First-principles data

When Sn substituting for Cd in zinc-blende CdTe (space group F-43m) (1 in 16) is calculated with HSE06 (remark: doubtful: it includes the strain energy of another functional's geometry), the substitution energy E_sub is 1.49 eV.
We ran r²SCAN+SOC on Ge substituting for C (site 3 of 7) in Hf4Nb2TiC7 (space group Imm2) (1 in 14) (remark: doubtful: it includes the strain energy of another functional's geometry) and found that its substitution energy E_sub is 3.14 eV.
When S_{N} in Mn6CN2 (space group P-31m) (1 out of 6) is calculated with SOGGA (remark: doubtful: it includes the strain energy of another functional's geometry), the substitution energy E_sub is 2.12 eV.
We ran LDA on Mo_{Cr} (6-fold site) in Cr3AgO8 (space group P-1) (1 out of 9) (remark: doubtful: it includes the strain energy of another functional's geometry) and found that its substitution energy E_sub is 0.70 eV.
When Y_{Zr} in ZrMoAl6 (space group P4/mmm) (1 out of 4) is calculated with PET-OMAD-S (machine-learned potential), the substitution energy E_sub is 0.97 eV.
When Pt_{Ir} in Ti4IrAu (space group P4/mmm) (1 out of 4) is calculated with PBEsol, the substitution energy E_sub is 0.12 eV.
When Sb substituting for Ge in Si4C3Ge (space group Amm2) (1 in 4) is calculated with MS2 (remark: doubtful: it includes the strain energy of another functional's geometry), the substitution energy E_sub is 2.00 eV.
We ran HSE06 on S_{C} (next to 1 Cr and 5 Mo) in Mo5CrC6 (space group Imm2) (1 out of 12) and found that its substitution energy E_sub is 0.12 eV.
When Cl_{S} (site 3 of 4) in Cd5HgS4Te2 (space group P1) (1 out of 16) is calculated with HSE06, the substitution energy E_sub is 0.36 eV.
We ran PET-OMat-S (machine-learned potential) on Ge_{Al} (12-fold site) in Al3C (space group R-3m) (1 out of 21) and found that its substitution energy E_sub is 0.17 eV.
We ran HSE06 on In_{Au} (next to 6 Al and 4 Au) in Au3Al2 (space group Pnma) (1 out of 24) and found that its substitution energy E_sub is 1.34 eV.
We ran BEEF-vdW on Ge_{In} (site 2 of 2) in Pd12AuIn3 (space group P4/mmm) (1 out of 6) and found that its substitution energy E_sub is 0.43 eV.
When Si_{Ga} (site 2 of 8) in ordered GaP0.125As0.875 (space group Cm) (1 out of 16) is calculated with WC (remark: doubtful: it includes the strain energy of another functional's geometry), the substitution energy E_sub is 1.23 eV.
We ran PET-OMat-S (machine-learned potential) on Y_{Sc} (12-fold site) in Sc6ZnTe2 (space group P-62m) (1 out of 18) and found that its substitution energy E_sub is 0.24 eV.
We ran MS-B86bl on Al substituting for Te in Cu3TeS3F (space group R3m) (1 in 4) (remark: doubtful: it includes the strain energy of another functional's geometry) and found that its substitution energy E_sub is -3.76 eV.
We ran HSE06 on Se_{Cu} in chalcopyrite CuInS2 (space group I-42d) (1 out of 8) (remark: doubtful: it includes the strain energy of another functional's geometry) and found that its substitution energy E_sub is 3.23 eV.